## amorphous Zr73Hf27 oxynitride with 49% N
r2SCAN+rVV10 results
remark: a learned potential made the glass; this method failed its lab check; its conductivities tend to be low
thermal conductivity at 300 K from Allen-Feldman theory: 0.911 W/mK
thermal diffusivity at 300 K: 0.382 mm²/s

## a-Si0.84Mg0.16OxNy (N/(N+O) = 0.3)
r2SCAN+rVV10 results
remark: a learned potential made the glass; this method failed its lab check; its conductivities tend to be low
thermal conductivity at 300 K from Allen-Feldman theory: 1.10 W/mK
thermal diffusivity at 300 K: 0.552 mm²/s

## a-As22Ge29Te49
r2SCAN+rVV10 results
remark: a learned potential made the glass; this method failed its lab check; its conductivities tend to be low
thermal conductivity at 300 K from Allen-Feldman theory: 0.142 W/mK
thermal diffusivity at 300 K: 0.111 mm²/s

## a-La0.59Si0.36Al0.05OxNy (N/(N+O) = 0.21)
r2SCAN+rVV10 results
remark: a learned potential made the glass; this method failed its lab check; its conductivities tend to be low
thermal conductivity at 300 K from Allen-Feldman theory: 0.657 W/mK
thermal diffusivity at 300 K: 0.324 mm²/s

## a-Ge20S5Se25Te50
r2SCAN+rVV10 results
remark: a learned potential made the glass; this method failed its lab check; its conductivities tend to be low
thermal conductivity at 300 K from Allen-Feldman theory: 0.123 W/mK
thermal diffusivity at 300 K: 0.104 mm²/s

## a-Sn0.65Al0.26Mg0.09O1.78
r2SCAN+rVV10 results
remark: a learned potential made the glass; this method failed its lab check; its conductivities tend to be low
thermal conductivity at 300 K from Allen-Feldman theory: 0.877 W/mK
thermal diffusivity at 300 K: 0.348 mm²/s

## amorphous Ta83Bi17 oxide
r2SCAN+rVV10 results
remark: a learned potential made the glass; this method failed its lab check; its conductivities tend to be low
thermal conductivity at 300 K from Allen-Feldman theory: 0.630 W/mK
thermal diffusivity at 300 K: 0.290 mm²/s

## amorphous Si54Al23La18B5 oxide
r2SCAN+rVV10 results
remark: a learned potential made the glass; this method failed its lab check; its conductivities tend to be low
thermal conductivity at 300 K from Allen-Feldman theory: 0.749 W/mK
thermal diffusivity at 300 K: 0.396 mm²/s

## amorphous C74H19B7 at 2.886 g/cm³
r2SCAN+rVV10 results
remark: a learned potential made the glass; the glass is under strong stress; this method failed its lab check; its conductivities tend to be low
thermal conductivity at 300 K from Allen-Feldman theory: 2.07 W/mK
thermal diffusivity at 300 K: 1.01 mm²/s

## a-Sn0.56Si0.3In0.14O1.93
r2SCAN+rVV10 results
remark: a learned potential made the glass; this method failed its lab check; its conductivities tend to be low
thermal conductivity at 300 K from Allen-Feldman theory: 0.646 W/mK
thermal diffusivity at 300 K: 0.289 mm²/s

## a-B–N–H (39 at.% B, 26 at.% N and 35 at.% H, mass density 2.630 g cm⁻³)
r2SCAN+rVV10 results
remark: a learned potential made the glass; the glass is under strong stress; this method failed its lab check; its conductivities tend to be low
thermal conductivity at 300 K from Allen-Feldman theory: 1.81 W/mK
thermal diffusivity at 300 K: 0.752 mm²/s

## a-As15Ge24S32Te29
r2SCAN+rVV10 results
remark: a learned potential made the glass; this method failed its lab check; its conductivities tend to be low
thermal conductivity at 300 K from Allen-Feldman theory: 0.143 W/mK
thermal diffusivity at 300 K: 0.111 mm²/s

## a-Hf0.73Lu0.16Al0.11OxNy (N/(N+O) = 0.5)
r2SCAN+rVV10 results
remark: a learned potential made the glass; this method failed its lab check; its conductivities tend to be low
thermal conductivity at 300 K from Allen-Feldman theory: 0.763 W/mK
thermal diffusivity at 300 K: 0.317 mm²/s

## amorphous Al62Si30Ba8 oxynitride with 34% N
r2SCAN+rVV10 results
remark: a learned potential made the glass; this method failed its lab check; its conductivities tend to be low
thermal conductivity at 300 K from Allen-Feldman theory: 1.10 W/mK
thermal diffusivity at 300 K: 0.514 mm²/s

## a-Si0.62Al0.22Ca0.16O1.73
r2SCAN+rVV10 results
remark: a learned potential made the glass; this method failed its lab check; its conductivities tend to be low
thermal conductivity at 300 K from Allen-Feldman theory: 0.925 W/mK
thermal diffusivity at 300 K: 0.481 mm²/s

## a-Hf0.61Si0.24Zr0.15OxNy (N/(N+O) = 0.23)
r2SCAN+rVV10 results
remark: a learned potential made the glass; this method failed its lab check; its conductivities tend to be low
thermal conductivity at 300 K from Allen-Feldman theory: 0.735 W/mK
thermal diffusivity at 300 K: 0.313 mm²/s

## a-Si0.81Li0.12B0.07O1.785
r2SCAN+rVV10 results
remark: a learned potential made the glass; this method failed its lab check; its conductivities tend to be low
thermal conductivity at 300 K from Allen-Feldman theory: 0.936 W/mK
thermal diffusivity at 300 K: 0.535 mm²/s

## amorphous Sb53Te28S19
r2SCAN+rVV10 results
remark: a learned potential made the glass; this method failed its lab check; its conductivities tend to be low
thermal conductivity at 300 K from Allen-Feldman theory: 0.158 W/mK
thermal diffusivity at 300 K: 0.127 mm²/s

## a-Al0.75La0.25O1.5
r2SCAN+rVV10 results
remark: a learned potential made the glass; this method failed its lab check; its conductivities tend to be low
thermal conductivity at 300 K from Allen-Feldman theory: 0.993 W/mK
thermal diffusivity at 300 K: 0.436 mm²/s

## a-As16P5Se79
r2SCAN+rVV10 results
remark: a learned potential made the glass; this method failed its lab check; its conductivities tend to be low
thermal conductivity at 300 K from Allen-Feldman theory: 0.135 W/mK
thermal diffusivity at 300 K: 0.103 mm²/s

## a-Sn0.8Zr0.14Ge0.06O2
r2SCAN+rVV10 results
remark: a learned potential made the glass; this method failed its lab check; its conductivities tend to be low
thermal conductivity at 300 K from Allen-Feldman theory: 0.839 W/mK
thermal diffusivity at 300 K: 0.341 mm²/s

## a-S23Si46Te31
r2SCAN+rVV10 results
remark: a learned potential made the glass; this method failed its lab check; its conductivities tend to be low
thermal conductivity at 300 K from Allen-Feldman theory: 0.174 W/mK
thermal diffusivity at 300 K: 0.142 mm²/s

## a-Si0.1Te0.9O2
r2SCAN+rVV10 results
remark: a learned potential made the glass; this method failed its lab check; its conductivities tend to be low
thermal conductivity at 300 K from Allen-Feldman theory: 0.528 W/mK
thermal diffusivity at 300 K: 0.256 mm²/s

## a-Ta0.68Al0.25Zr0.07O2.215
r2SCAN+rVV10 results
remark: a learned potential made the glass; this method failed its lab check; its conductivities tend to be low
thermal conductivity at 300 K from Allen-Feldman theory: 0.712 W/mK
thermal diffusivity at 300 K: 0.321 mm²/s